Q: What does HSE give for BaMgS2(001) surface in No. 59 (9.4 Å film)?
A: The calculated Eg is 3.23 eV.

Q: What does r²SCAN give for a (10-10)-oriented slab of Sc3RuPt2 (about 12 Å thick ({211} on the underlying cubic axes), with Cu for the outermost Pt)?
A: The calculated Eg is 0.00 eV.

Task: estimate the HISS result for ScSe2(001) surface in No. 12 (10.4 Å film).
Answer: calculated Eg 2.22 eV

Q: What does HISS give for ZrS2(001) surface in No. 227 (5.1 Å film)?
A: The E_vac − E_CBM is 4.33 eV.